Computed values

Au in Fm-3m, Mo substituting for Au, 1 in 27
functional: DFT (r2SCAN)
substitutional energy: 1.35 eV

ordered In1.5Ga0.5S2Te in Cm, point defect N_S (site 4 of 4), 1 out of 12
functional: r2SCAN+SOC
remark: doubtful: it includes the strain energy of another functional's geometry
substitutional energy: 3.07 eV

Hf3PTe3 in P21/m, (010) surface, 3.8 Å film
functional: hybrid DFT (HSE06)
remark: doubtful: it includes the strain energy of another functional's geometry
surface energy σ: 0.83 J/m^2

SnCa2O4 in Pbam, (100) slab, film 14.3 angstroms in thickness
functional: r2SCAN+rVV10
CBM depth below vacuum: 3.71 eV

Sr3YPt8 in Cm
functional: r2SCAN+SOC
average DOS within approximately ±0.4 eV of the Fermi level: 0.574 states/eV per atom

Na2SrSnCl6 in R3, neutral Cl vacancy (site 1 of 2), 30-atom cell
functional: hybrid DFT (HSE06)
calculated largest eigenvalue gap in the neighborhood of the Fermi level: 2.453 eV
calculated highest occupied to lowest unoccupied eigenvalue gap: 1.554 eV
cell spin magnetic moment: 1 μB
maximum atom-resolved spin moment: 0.316 μB

AuFr4Cl3 in Cmmm, neutral point defect V_Fr (next to 1 Au and 5 Cl), 32-atom supercell
functional: DFT (PBEsol)
remark: doubtful: the moment doesn't fit the electron count, so bands are partly filled on this k-mesh
cell spin magnetic moment: 0.581 μB
maximum atom-resolved spin moment: 0.174 μB

Cu2Y2O5 in C2/m, (010) slab, film 7.8 angstroms in thickness
functional: hybrid DFT (HSE06)
remark: doubtful: this k-mesh is coarse for a metal
VBM depth below vacuum: 4.70 eV

NiCoHfSi3 in R3m, point defect Au_Ni, 1 out of 4
functional: OFR2
average DOS within approximately ±0.4 eV of the Fermi level: 0.396 states/eV per atom

Co7Ti5 in P-3m1, (10-10) slab, film 12.4 angstroms in thickness
functional: DFT (r2SCAN)
remark: doubtful
surface energy σ: 2.47 J/m^2

AlAuNiZr in P-6m2, point defect Pd_Ni, 1 out of 8
functional: DFT (PBEsol)
substitutional energy: -0.47 eV

Ga5AlAsSb5 in Pm, neutral F interstitial, 24-atom cell, from the pure elements
functional: r2SCAN+D3(BJ)
remark: doubtful: it includes the strain energy of another functional's geometry
E_form: -2.37 eV

Zn2Si2P3As in C2, Te substituting for As, 1 in 4
functional: DFT (r2SCAN)
calculated largest eigenvalue gap in the neighborhood of the Fermi level: 1.221 eV
calculated highest occupied to lowest unoccupied eigenvalue gap: 0.000 eV

KLuO2 in R-3m
functional: r2SCAN-L
calculated minimum direct energy gap: 3.925 eV

PdAgCu4Sn2 in Pm, neutral Pd-on-Ag antisite, 32-atom cell
functional: hybrid DFT (HSE06)
average DOS within approximately ±0.4 eV of the Fermi level: 0.258 states/eV per atom

Ga3RhCa in I4mm, (100) slab, film 6.3 angstroms in thickness
functional: DFT (r2SCAN)
calculated VBM–CBM gap: 0.00 eV

AgAuBaGe2 in I-4m2
functional: r2SCAN+SOC
average DOS within approximately ±0.2 eV of the Fermi level: 0.348 states/eV per atom

CdIn4Sb4S in R3m, (11-20) surface, 9.1 Å film
functional: HSEsol
calculated VBM–CBM gap: 1.43 eV

Pb4SnSTe4 in Cm
functional: hybrid DFT (HSE06)
calculated minimum direct energy gap: 0.780 eV

GeSiCSn in Pmm2, (010) surface, 9.4 Å film
functional: HSE12s
work function: 4.52 eV

Ta2Mg2O7 in P-1, (010) slab, film 5.1 angstroms in thickness
functional: DFT (PBEsol)
calculated minimum direct energy gap: 4.042 eV

MnBa3N3 in P63/m
functional: r2SCAN+rVV10
magnetic moment per atom: 0.27 μB per atom

Pd5Al6 in C2/m, (110) surface, 11.0 Å film
functional: DFT (PBEsol)
average DOS within approximately ±0.2 eV of the Fermi level: 0.465 states/eV per atom

Cs2PtH4 in P42/mnm, (100) surface, 6.1 Å film
functional: DFT (PBEsol)
calculated VBM–CBM gap: 3.12 eV

ordered Hf1.5Zr0.5Co in Pmc21, (110) slab, film 3.8 angstroms in thickness
functional: hybrid DFT (HSE06)
remark: doubtful: it includes the strain energy of another functional's geometry
surface energy σ: 2.22 J/m^2

MnVZr2Ge2 in P-4m2, (001) slab, film 7.1 angstroms in thickness
functional: DFT (PBEsol)
magnetic moment per atom: 0.18 μB per atom

Ir3Te2 in R32
functional: DFT (PBEsol)
average DOS within approximately ±0.4 eV of the Fermi level: 0.814 states/eV per atom

GaCoZr4 in P4/mcc, neutral point defect V_Co, 24-atom supercell
functional: DFT (r2SCAN)
mean radial displacement of the defect's first coordination shell (positive outward): 0.031 Å
maximum host-atom displacement: 0.033 Å

Ag7CuRh in Imm2
functional: hybrid DFT (HSE06)
ΔHf: 0.10 eV atom⁻¹

Zn4Cd2S5Se in Cm, neutral point defect V_Zn (site 4 of 4), pure-element reservoirs, 36-atom supercell
functional: hybrid DFT (HSE06)
remark: doubtful: it includes the strain energy of another functional's geometry
E_form: 4.68 eV

InAgKCl6 in C2, (100) slab, film 6.9 angstroms in thickness
functional: DFT (r2SCAN)
⟨dNN⟩: 2.494 Å
film thickness (nucleus to nucleus): 5.967 Å
minimum distance between any two atoms: 2.364 Å

AgNbHf2 in P4/mmm, (110) slab, film 4.8 angstroms in thickness
functional: DFT (PBEsol)
average DOS within approximately ±0.2 eV of the Fermi level: 1.270 states/eV per atom